Computed values

formula & space group & system & method & result \\
\hline
(001)-oriented SnF2 surface & P41212 & film thickness 10.7 Å & PBE & mean nearest-neighbour (NN) spacing 2.103 Å; z_max − z_min of the slab's atomic positions 8.345 Å; shortest nearest-neighbor distance 2.061 Å \\
CrCo & - & (110)-oriented film, film thickness ~9 Å, {100}-oriented with respect to the parent cubic axes, W in place of the outermost Cr & PBEsol & mean nearest-neighbour (NN) spacing 2.443 Å; distance between the outermost atomic planes 7.210 Å; nearest-neighbor distance between a substituted site and the rest of the film 2.462 Å \\
Ga2AlP3 & I-4m2 & neutral Al vacancy, 30-atom cell, from the pure elements & PBEsol & energy of formation 4.88 eV \\
W3MoS6Se2 & Cm & sheet, 1 layer & HSE06@PBE & calculated electronic band gap 2.32 eV \\